[Boltzmann equation in r²SCAN+rVV10] Bi4 Se3 Te3 in R3m, rhombohedral: share of the lattice thermal conductivity that is tunnelling between modes at 300 K by the Boltzmann equation in r2SCAN = 10.00 %, mean width of the phonons, as a share of their frequency, at 300 K by the Boltzmann equation in r2SCAN = 3.40 %, mean lattice thermal conductivity at 300 K by the Boltzmann equation in r2SCAN = 1.58 W/(m K)
[Boltzmann equation in r²SCAN] Sr2Cu2ZrS5 (strontium copper zirconium sulfide) in C2/m, monoclinic: share of the lattice thermal conductivity that is tunnelling between modes at 300 K by the Boltzmann equation in r2SCAN = 11.67 %, ratio of the best direction's lattice thermal conductivity to the worst's at 300 K by the Boltzmann equation in r2SCAN = 2.49, lattice thermal conductivity in its worst direction at 300 K by the Boltzmann equation in r2SCAN = 1.22 W/(m K), mean width of the phonons, as a share of their frequency, at 300 K by the Boltzmann equation in r2SCAN = 4.09 %, mean lattice thermal conductivity at 300 K by the Boltzmann equation in r2SCAN = 1.88 W/(m K)